DFT results

[spin-polarized r²SCAN+rVV10 on geometries relaxed without spin] TiN/o-Hf0.5Zr0.5O2/TiN stack in short circuit ((001)-oriented Pca2_1 film, Ti-terminated (111) electrodes), 8 cation planes thick, ordered alloy, rock-salt TiN strained to fit the film, abrupt single-domain model, polarization counted from cubic fluorite, with La in place of all the outermost cations and 1/2 O removed for each outermost cation at its top interface, polarized away from the top interface (remark: the same calculation in HSE06 missed its lab check; the film became distorted at an interface): n-type Schottky barrier with polarisation pointing away from the interface = 1.79 eV, Φ_n (P pointing toward the interface) = 0.33 eV, hole barrier height for polarization directed away from the interface = 2.80 eV, hole Schottky barrier height with polarization pointing toward the interface = 4.26 eV